Q: What does r²SCAN+rVV10 give for melt-quenched amorphous In₀.₆₁Ga₀.₂₆Sn₀.₁₃O₁.₅₇ (remark: a learned potential made the glass; this method failed its lab check; its conductivities tend to be low)?
A: The κ at 300 K in the Allen-Feldman model is 0.780 W/mK and the 300 K thermal diffusivity is 0.311 mm²/s.